First-principles data

| formula | system | theory | remark | standard free energy change ΔG° at 25 °C [kJ/mol] |
|---|---|---|---|---|
| aqueous conversion of [Co(C2F3O2)(H2O)5]⁺ (octahedral, quartet, ligand bound by 1 carboxyl O) to [Co(C2F3O2)(H2O)4]⁺ (octahedral, quartet, ligand bound by 2 carboxyl O) | balanced by liquid water; ligand, in any protonation state: trifluoroacetate | r2SCAN-D4/SMD//B3LYP-D4 with no outer waters | not checked against measurements | 10.5 |
| aqueous conversion of [Ag(C3H4N2)(H2O)3]⁺ (roughly tetrahedral, singlet, ligand bound by 1 ring N, protonated at ring N) to [Ag(C3H4N2)(H2O)]⁺ (linear, singlet, ligand bound by 1 ring N, protonated at ring N) | balanced by liquid water; ligand, in any protonation state: pyrazole | PBE0-D3(BJ)/SMD//B3LYP-D4 with no outer waters | not checked against measurements | -18.4 |
| the aqueous conversion of [Y(HO2)2(OH)(H2O)3] (dodecahedral, singlet, ligand bound by 2 O and 2 OH, protonated at coordinated O ×2) to [Y(HO2)2(OH)(H2O)5] (capped square antiprismatic, singlet, ligand bound by 2 O and 1 OH, protonated at O and coordinated O) | balanced by liquid water; ligand, in any protonation state: peroxide | ωB97M-V/SMD//B3LYP-D4 with 12 explicit outer waters and a learned potential's vibrations | not checked against measurements; unsure by about 10 kJ/mol | 37.0 |
| the aqueous conversion of [WOCl(OH)2(H2O)2] (distorted octahedral, doublet) to [WOCl(OH)2(H2O)] (square pyramidal, doublet) | balanced by liquid water | r2SCAN-D4/SMD//B3LYP-D4 with no outer waters | not checked against measurements | 7.4 |
| the aqueous conversion of [Sb(C4H3O6)(OH)]⁻ (distorted trigonal pyramidal, singlet, ligand bound by 1 alcohol O and 1 carboxyl O, protonated at alcohol O) to [Sb(C4H2O6)(H2O)]⁻ (seesaw, singlet, ligand bound by 2 alcohol O and 1 carboxyl O) | balanced by liquid water; ligand, in any protonation state: L-tartrate | r2SCAN-D4/SMD//B3LYP-D4 with no outer waters | not checked against measurements | 4.1 |
| aqueous conversion of [Cu(C4H5NO4)(H2O)3] (octahedral, doublet, ligand bound by 1 amine N and 2 carboxyl O) to [Cu(C4H5NO4)(H2O)2] (square pyramidal, doublet, ligand bound by 1 amine N and 2 carboxyl O) | balanced by liquid water; ligand, in any protonation state: iminodiacetate | ωB97M-V/SMD//B3LYP-D4 with 12 explicit outer waters and a learned potential's vibrations | not checked against measurements; unsure by about 10 kJ/mol | 8.0 |
| the aqueous conversion of [Y(NH3)(H2O)7]³⁺ (square antiprismatic, singlet) to [Y(NH3)(H2O)8]³⁺ (tricapped trigonal prismatic, singlet) | balanced by liquid water | LC-ωPBE-D3(BJ)/SMD//B3LYP-D4 with no outer waters | not checked against measurements | 23.4 |
| the aqueous conversion of [Bi(C2H3N3)(H2O)7]³⁺ (square antiprismatic, singlet, ligand bound by 1 ring N, protonated at ring N) to [Bi(C2H3N3)(H2O)8]³⁺ (capped square antiprismatic, singlet, ligand bound by 1 ring N, protonated at ring N) | balanced by liquid water; ligand, in any protonation state: 1,2,4-triazole | r2SCAN-D4/SMD//B3LYP-D4 with no outer waters | not checked against measurements | 13.5 |
| aqueous conversion of [Fe(CN)3(H2O)3]⁻ (octahedral, quintet, ligand bound by 3 C) to [Fe(CN)3(H2O)2]⁻ (trigonal bipyramidal, quintet, ligand bound by 3 C) | balanced by liquid water; ligand, in any protonation state: cyanide | ωB97M-V/SMD//B3LYP-D4 with no outer waters | not checked against measurements; a species may have a lower form | -5.7 |
| aqueous conversion of [Fe(NO3)(H2O)5]²⁺ (pentagonal bipyramidal, sextet, ligand bound by 2 O) to [Fe(NO3)(H2O)4]²⁺ (octahedral, sextet, ligand bound by 2 O) | balanced by liquid water; ligand, in any protonation state: nitrate | r2SCAN-D4/SMD//B3LYP-D4 with no outer waters | not checked against measurements | 21.9 |
| aqueous conversion of [Zn(CH5N)(H2O)5]²⁺ (octahedral, singlet, ligand bound by 1 amine N) to [Zn(CH5N)(H2O)3]²⁺ (tetrahedral, singlet, ligand bound by 1 amine N) | balanced by liquid water; ligand, in any protonation state: methylamine | r2SCAN-D4/SMD//B3LYP-D4 with no outer waters | not checked against measurements | 22.6 |
| the aqueous conversion of [Zn(HO2)(OH)(H2O)3] (distorted trigonal bipyramidal, singlet, ligand bound by 1 O, protonated at O) to [Zn(HO2)(OH)(H2O)2] (tetrahedral, singlet, ligand bound by 1 O, protonated at O) | balanced by liquid water; ligand, in any protonation state: peroxide | ωB97M-V/SMD//B3LYP-D4 with no outer waters | not checked against measurements | -4.7 |